Calculated properties

clean ruthenium (0001) surface, reaction [C4H10O3P]H* + Ru(EtCp)(dmpd) → [C4H10O3P]Ru(EtCp)* + Hdmpd (Ru(EtCp)(dmpd) = (2,4-dimethylpentadienyl)(ethylcyclopentadienyl)ruthenium) at a full inhibitor layer of butylphosphonic acid (bound by BuPO3H2 → PC4H10O3* + ½ H2; 5.7 per nm²), 10 Pa gas pressure, 1.57 nm² cell by transition-state theory on r²SCAN+rVV10 (remark: not checked against measurements; from a constrained structure, not a true saddle; the reference layer relaxed to a lower form; with estimated vibrations) -> Arrhenius activation energy of the reaction from the adsorbed state at 250 °C 7.06 eV, lg(A/s⁻¹) for the forward reaction of the adsorbed reactant, T = 250 °C 14.0, lg(k/s⁻¹) for the reaction starting from the adsorbed state, 250 °C -54.0, log10 of the reaction probability per impingement at T = 250 °C -68.2
hydroxylated monoclinic ZrO2(-111) with 4.5 bridging OH nm⁻², reaction [C4H8O]H* + MoO2Cl2 → [C4H8O]MoO2Cl* + HCl at a full inhibitor layer of butanal (bound by butanal + H* → C4H9O*; 3.0 per nm²), 10 Pa gas pressure, 1.33 nm² cell by transition-state theory on ωB97M-V//r²SCAN+rVV10 (remark: not checked against measurements; with estimated vibrations) -> Arrhenius activation energy of the reaction from the adsorbed state at 400 °C 0.35 eV, lg(k/s⁻¹) for the reaction starting from the adsorbed state, 400 °C 10.6, log10 of the rate constant of the reverse reaction in s⁻¹ at 400 °C 8.2, log10 of the reaction probability per impingement at T = 400 °C 0.0
a-SiO2 with a surface OH coverage of 4.1 per nm², reaction OH* + imidazole → N2C3H3* + H2O, 10 Pa gas pressure, 1.45 nm² cell by transition-state theory on HSE06-D3(BJ)//r²SCAN+rVV10 (remark: r2SCAN+rVV10 missed its lab check on sticking probabilities; one patch of a glass that a learned potential made; the adsorbed and transition states count from slightly different forms of the surface; the reference surface relaxed to a lower form; the slab has a lower form) -> Arrhenius activation energy of the reaction from the adsorbed state at 250 °C 2.10 eV, lg(k/s⁻¹) for the reaction starting from the adsorbed state, 250 °C -8.9
bare Cu(111), reaction Hf(NMe2)4 → C8H23HfN4* + H* (by C-H scission; Hf(NMe2)4 = tetrakis(dimethylamido)hafnium) at a full inhibitor layer of HCOOH (bound by HCOOH → CHO2* + ½ H2; 6.7 per nm²), 1.48 nm² cell, gas at 10 Pa by transition-state theory on r²SCAN+rVV10 (remark: not checked against measurements; an unconfirmed saddle; the inhibitors move aside, over an unknown barrier; with estimated vibrations) -> Arrhenius activation energy of the reaction from the adsorbed state at 250 °C 0.42 eV, lg(A/s⁻¹) for the forward reaction of the adsorbed reactant, T = 250 °C 13.1, lg(k/s⁻¹) for the reaction starting from the adsorbed state, 250 °C 9.1, log10 of the rate constant of the reverse reaction in s⁻¹ at 250 °C 5.7, log10 of the reaction probability per impingement at T = 250 °C -5.6
amorphous Si3N4 with 4.3 NH2 and 4.3 NH per nm², reaction N-H* + MoOF4 → N-MoOF3* + HF at a full inhibitor layer of acetylacetone (enol) (bound by Hacac + NH2* → C5H7O2* + NH3; 3.4 per nm²), less one molecule per cell,, 1.16 nm² cell, gas at 10 Pa by transition-state theory on rev-vdW-DF2//r²SCAN+rVV10 (remark: not checked against measurements; its edge-sharing tetrahedra may be unusually reactive; one patch of a glass that a learned potential made; the slab has a lower form; with estimated vibrations) -> Arrhenius activation energy of the reaction from the adsorbed state at 400 °C 1.82 eV, lg(k/s⁻¹) for the reaction starting from the adsorbed state, 400 °C -0.4, log10 of the reaction probability per impingement at T = 400 °C -10.1
wurtzite CoO(0001) with 5.7 bridging OH per nm² (a model of cobalt's native oxide), reaction Ru(EtCp)2 → C14H17Ru* + H* (by C-H scission, and then H2O leaves to the gas; Ru(EtCp)2 = bis(ethylcyclopentadienyl)ruthenium) at a full inhibitor layer of acetylacetone (enol) (bound by Hacac + OH* → C5H7O2* + H2O; 2.8 per nm²), 1.40 nm² cell, gas at 10 Pa by transition-state theory on optB88-vdW//r²SCAN+rVV10 (remark: not checked against measurements; from a constrained structure, not a true saddle; other bonds change too; the highest top is that of the by-product's leaving; the true top may be higher; this method nearly closes the oxide's gap; with estimated vibrations) -> Arrhenius activation energy of the reaction from the adsorbed state at 250 °C 3.00 eV, lg(k/s⁻¹) for the reaction starting from the adsorbed state, 250 °C -15.7, log10 of the reaction probability per impingement at T = 250 °C -25.3
a-HfO2 with a surface OH coverage of 6.7 per nm², reaction MoCl5 → MoCl4* + Cl* at a full inhibitor layer of bis(dimethylamino)dimethylsilane (bound by SiMe2(NMe2)2 + H* → SiC4H12N* + C2H7N; 1.7 per nm²), 10 Pa gas pressure, 1.19 nm² cell by transition-state theory on r²SCAN+rVV10 (remark: not checked against measurements; a higher saddle may lie on the way; an unconfirmed saddle; one patch of a glass that a learned potential made; with estimated vibrations) -> Arrhenius activation energy of the reaction from the adsorbed state at 400 °C 0.30 eV, lg(A/s⁻¹) for the forward reaction of the adsorbed reactant, T = 400 °C 11.2, lg(k/s⁻¹) for the reaction starting from the adsorbed state, 400 °C 8.9, lg(r_f / s⁻¹) per site, reverse reaction excluded, T = 400 °C 1.3
bare Mo(110), reaction Hf(MeCp)2Me(OMe) → Hf(MeCp)2Me* + OMe* (Hf(MeCp)2Me(OMe) = methoxo(methyl)bis(methylcyclopentadienyl)hafnium), 1.12 nm² cell, gas at 10 Pa by transition-state theory on r²SCAN+rVV10 (remark: this method missed its lab check on sticking probabilities; a higher saddle may lie on the way; crowded by its periodic images; the adsorbed molecule has a nearly broken bond) -> Arrhenius activation energy of the reaction from the adsorbed state at 250 °C 0.62 eV, lg(A/s⁻¹) for the forward reaction of the adsorbed reactant, T = 250 °C 12.5, lg(k/s⁻¹) for the reaction starting from the adsorbed state, 250 °C 6.5, lg(r_f / s⁻¹) per site, reverse reaction excluded, T = 250 °C 4.1
H/Si(100)-(2×1) at one H per dimer atom, reaction Si-H* + HfCp2Me2 → Si-Hf(C5H5)2Me* + CH4 (HfCp2Me2 = bis(cyclopentadienyl)dimethylhafnium), 10 Pa gas pressure, 1.18 nm² cell by transition-state theory on optB88-vdW//r²SCAN+rVV10 (remark: r2SCAN+rVV10 missed its lab check on sticking probabilities) -> Arrhenius activation energy of the reaction from the adsorbed state at 250 °C 0.98 eV, lg(k/s⁻¹) for the reaction starting from the adsorbed state, 250 °C 1.9, log10 of the rate constant of the reverse reaction in s⁻¹ at 250 °C -5.9, log10 of the reaction probability per impingement at T = 250 °C -9.7
amorphous Al2O3 with 7.2 OH per nm², reaction O-H* + WCl5 → O-WCl4* + HCl at a full inhibitor layer of acetic acid (bound by AcOH + OH* → C2H3O2* + H2O; 5.4 per nm²), less one molecule per cell,, 1.11 nm² cell, gas at 10 Pa by transition-state theory on optB88-vdW//r²SCAN+rVV10 (remark: not checked against measurements; from a constrained structure, not a true saddle; one patch of a glass that a learned potential made; the reference layer relaxed to a lower form; the slab has a lower form; with estimated vibrations) -> Arrhenius activation energy of the reaction from the adsorbed state at 400 °C 3.04 eV, lg(k/s⁻¹) for the reaction starting from the adsorbed state, 400 °C -8.9, log10 of the reaction probability per impingement at T = 400 °C -15.6
amorphous Si2N2O functionalized with NH2 at 1.7/nm², OH at 3.4/nm² and NH at 3.4/nm², reaction Ru(tmm)(CO)3 → Ru(tmm)(CO)2* + CO (Ru(tmm)(CO)3 = tricarbonyl(trimethylenemethane)ruthenium) at a full inhibitor layer of (dimethylamino)trimethylsilane (bound by SiMe3(NMe2) + H* → SiC3H9* + C2H7N; 2.5 per nm²), 10 Pa gas pressure, 1.18 nm² cell by transition-state theory on optB88-vdW//r²SCAN+rVV10 (remark: not checked against measurements; a spectator ligand has slipped on or left its metal; from a constrained structure, not a true saddle; its edge-sharing tetrahedra may be unusually reactive; one patch of a glass that a learned potential made; the slab has a lower form; with estimated vibrations) -> Arrhenius activation energy of the reaction from the adsorbed state at 250 °C 2.65 eV, lg(k/s⁻¹) for the reaction starting from the adsorbed state, 250 °C -11.8, log10 of the rate constant of the reverse reaction in s⁻¹ at 250 °C 11.2, log10 of the reaction probability per impingement at T = 250 °C -24.7
clean tungsten (110) surface, reaction HfCp(NMe2)3 → C11H22HfN3* + H* (by C-H scission; HfCp(NMe2)3 = (cyclopentadienyl)tris(dimethylamido)hafnium) at a full inhibitor layer of 1,2,4-triazole (bound by triazole → C2H3N3*; 2.7 per nm²), 10 Pa gas pressure, 1.48 nm² cell by transition-state theory on optB88-vdW//r²SCAN+rVV10 (remark: not checked against measurements; with estimated vibrations) -> Arrhenius activation energy of the reaction from the adsorbed state at 250 °C 0.76 eV, lg(k/s⁻¹) for the reaction starting from the adsorbed state, 250 °C 0.9, log10 of the reaction probability per impingement at T = 250 °C -6.1
amorphous WO3 with 4.1 × 10¹⁴ OH/cm² (model of W native oxide), reaction O-H* + Ru(C6H6)(chd) → O-Ru(C6H6)(chd·H)* (Ru(C6H6)(chd) = (benzene)(1,3-cyclohexadiene)ruthenium), 10 Pa gas pressure, 1.46 nm² cell by transition-state theory on optB88-vdW//r²SCAN+rVV10 (remark: r2SCAN+rVV10 missed its lab check on sticking probabilities; a lower path may exist; one patch of a glass that a learned potential made; the saddle may be that of another motion) -> Arrhenius activation energy of the reaction from the adsorbed state at 250 °C 0.28 eV, lg(k/s⁻¹) for the reaction starting from the adsorbed state, 250 °C 10.0, log10 of the rate constant of the reverse reaction in s⁻¹ at 250 °C 9.8, lg(r_f / s⁻¹) per site, reverse reaction excluded, T = 250 °C 4.1
bare TiN(100) slab, reaction Ru(chd)(CO)3 → Ru(chd)(CO)2* + CO* (Ru(chd)(CO)3 = tricarbonyl(1,3-cyclohexadiene)ruthenium) at a full inhibitor layer of acetic acid (bound by AcOH → C2H3O2* + ½ H2; 5.6 per nm²), less one molecule per cell,, 10 Pa gas pressure, 1.78 nm² cell by transition-state theory on r²SCAN+rVV10 (remark: not checked against measurements; from a constrained structure, not a true saddle; with estimated vibrations) -> Arrhenius activation energy of the reaction from the adsorbed state at 250 °C 1.47 eV, lg(A/s⁻¹) for the forward reaction of the adsorbed reactant, T = 250 °C 13.1, lg(k/s⁻¹) for the reaction starting from the adsorbed state, 250 °C -1.1, lg(r_f / s⁻¹) per site, reverse reaction excluded, T = 250 °C -4.5
Si0.5Ge0.5(100)(2×1) at 1 ML Cl coverage (one Cl on each dimer atom), reaction BCl3 → BCl2* + Cl* (with further changes of bonds, opening one of the surface's Si-Ge bonds), 10 Pa gas pressure, 1.22 nm² cell by transition-state theory on r²SCAN+rVV10 (remark: this method missed its lab check on sticking probabilities; one random arrangement of the alloy) -> Arrhenius activation energy of the reaction from the adsorbed state at 250 °C 1.92 eV, lg(A/s⁻¹) for the forward reaction of the adsorbed reactant, T = 250 °C 11.5, lg(k/s⁻¹) for the reaction starting from the adsorbed state, 250 °C -7.0, lg(r_f / s⁻¹) per site, reverse reaction excluded, T = 250 °C -16.5
a-TiO2 with a surface OH coverage of 4.1 per nm², reaction C4H12NOSi* + H2 → C4H13NOSi + H* at a full inhibitor layer of bis(dimethylamino)dimethylsilane (bound by SiMe2(NMe2)2 + H* → SiC4H12N* + C2H7N; 2.0 per nm²), 10 Pa gas pressure, 1.46 nm² cell by transition-state theory on optB88-vdW//r²SCAN+rVV10 (remark: r2SCAN+rVV10 missed its lab check on layers' densities and losses; one patch of a glass that a learned potential made) -> Arrhenius activation energy of the reaction from the adsorbed state at 250 °C 1.79 eV, lg(k/s⁻¹) for the reaction starting from the adsorbed state, 250 °C -5.7, log10 of the rate constant of the reverse reaction in s⁻¹ at 250 °C 11.8, Arrhenius-form activation energy for release of the gaseous product from the surface at 250 °C 1.03 eV, log10 of the rate coefficient for desorption of the gaseous product in s⁻¹ at 250 °C 8.8, log10 of the reaction probability per impingement at T = 250 °C -22.5
Cu2O(100) slab with 5.6 bridge-bonded OH per nm² (native Cu oxide model), reaction Ru(tmm)(CO)3 → Ru(tmm)(CO)2* + CO (Ru(tmm)(CO)3 = tricarbonyl(trimethylenemethane)ruthenium) at a full inhibitor layer of (dimethylamino)trimethylsilane (bound by SiMe3(NMe2) + H* → SiC3H9* + C2H7N; 2.8 per nm²), less one molecule per cell,, 10 Pa gas pressure, 1.43 nm² cell by transition-state theory on rev-vdW-DF2//r²SCAN+rVV10 (remark: not checked against measurements; with estimated vibrations) -> Arrhenius activation energy of the reaction from the adsorbed state at 250 °C 1.99 eV, lg(k/s⁻¹) for the reaction starting from the adsorbed state, 250 °C -7.4, log10 of the rate constant of the reverse reaction in s⁻¹ at 250 °C 9.2, log10 of the reaction probability per impingement at T = 250 °C -20.4